Q: What does PET-MAD-S 1.6 (machine-learned potential) give for Al3Rh7 (C2/m)?
A: The volume is 14 Å³/atom.